Computed values

Q: What does RPBE give for Mo occupying Cu sites at the (211) twin boundary of θ-CuAl2 (one segregated atom for every 0.74 nm² of boundary) (remark: not checked against measurements)?
A: The min E_seg vs. substitutional solute in bulk CuAl2 (E_seg < 0: segregation favored) is -0.63 eV.

Q: What does r2SCAN give for W substituting for Al at the coincidence θ-CuAl2–TaN interface (Al-terminated CuAl2(001), Ta-terminated WC-type TaN(0001)) (substitutional on Al (1.1 Å from the interface plane, one solute per 1.08 nm²), 3:15 commensurate cells, misorientation 15°, TaN strains 0.1% and -3.7%) (remark: not checked against measurements; an idealized interface, with no sites tried inside the TaN)?
A: The segregation energy E_seg (zero: solute substituting in bulk CuAl2, negative: bound) is -0.62 eV.